Computed values

- GaP (R-3m), (0001) surface, 6.4 Å film: r²SCAN ionization potential (IP) 5.0 eV; vs experiment: GaP (F-43m): ionisation energy = 6.05 eV
- Li<sub>3</sub>H<sub>3</sub>N<sub>2</sub> (Pm), neutral point defect V<sub>N</sub> (4-fold site), 32-atom host supercell, chemical potentials taken from the elemental phases: GGA-PBEsol energy of formation 3.1 eV
- ScCuOS (P4/nmm): MACE-MPA-0+D3(BJ) (machine-learned potential) second-order elastic constant C<sub>44</sub> 40.26 GPa, Poisson's ratio (Voigt–Reuss–Hill average) 0.322, longitudinal wave velocity of the polycrystalline aggregate 6.144 km s⁻¹, polycrystalline shear wave velocity 3.150 km s⁻¹, elastic Debye temperature θ<sub>D</sub> 449.7 K
- In<sub>2</sub>SeS (Imm2), 2D sheet, 1-layer-thick film: HSE06+D3(BJ) ionization potential (IP) 6.7 eV